BEEF-vdW gives a neutral vacancy on the palladium sublattice (VPd) (next to 2 Cu, 6 In and 6 Pd) in Pd6CuIn5 intermetallic (space group C2/m) (24-atom cell, from the pure elements) (remark: doubtful: it includes the strain energy of another functional's geometry) a formation energy of 0.67 eV. evGW0@r2SCAN gives B3P2N (space group Cmcm) a computed band gap of 0.46 eV. HSE06+D3 gives a sheet of Sb2AsS2 (space group C2/m) (1 layer) an electron affinity of 3.23 eV. HSE gives CuInTe2 (space group I-42d) a computed widest gap near the Fermi level of 1.060 eV and a computed gap between filled and empty levels of 1.060 eV. When it is measured, the band gap is 0.97 eV (single crystal, 300 K, direct, n-type, In-annealed, optical absorption). HSE predicts that InGa2P2As (space group Imm2) has a lattice constant a of 3.997 Å, a lattice constant b of 4.012 Å, a lattice constant c of 17.14 Å, a density of 4.725 g/cm³, a mean distance to the nearest neighbour of 2.428 Å and a mean distance from Ga to its 4 nearest neighbours of 2.412 Å. r²SCAN predicts that a neutral Sn-on-Cu antisite (next to 10 Cu and 2 Sn) in Cu8Sn (space group I4/mmm) (27-atom cell) has a mean outward shift of the defect site's first shell of neighbours of 0.058 Å and a largest shift of a host atom of 0.116 Å. GGA-PBEsol gives the (0 1 0) facet of Rh2S3 (dirhodium trisulfide) (space group Pbcn) (6.0 Å film) a work function of 5.47 eV. r²SCAN predicts that W3O8 (space group P2/c) has a density of states within about 0.4 eV of the Fermi level of 0.407 states/eV per atom.